DFT results

## Sb₂SnTe₃Se₂ (space group P1)
rev-vdW-DF2 results
Sb₂SnSe₅–Sb₂SnTe₅ mixing energy (P1 endmembers as reference): -10.71 meV per atom